According to r2SCAN+rVV10//rev-vdW-DF2, WOCl4* dissociation into WOCl3* and Cl* on the Si-terminated (112) surface of tetragonal WSi2 with 18.5 preadsorbed W atoms per nm² (periodic surface cell of 1.24 square nanometres) (remark: the same calculation in rev-vdW-DF2 missed its lab check on clean surfaces' barriers; the layer is metastable; the clean surface was searched harder than the layer; the clean surface's value is doubtful; further bonds break past the saddle) has a ΔEa,app (covered − clean), with gas-phase reference states of -5.83 eV.

At the r2SCAN level, a Zn atom (bonded to 4 O; 2.29 Å from the defect) at interstitial H (charge -1; as H on metal; nearest metals In at 1.9 Å, In at 1.9 Å, Zn at 2.3 Å, In at 2.7 Å and Ga at 3.3 Å) in amorphous In-Ga-Zn-O (In:Ga:Zn = 3:2:1) (remark: not checked against measurements; a learned potential made the glass; usually not the lowest form at this charge; without the cell's charged background, about 0.2 eV higher per unit of positive charge; with the core hole its sign may differ) shows an initial-state contribution to the Zn 1s binding energy shift from the average over Zn atoms in the defect-free film of 0.40 eV and a Zn 1s binding energy shift in the initial-state approximation, relative to the same atom without the defect of 0.09 eV.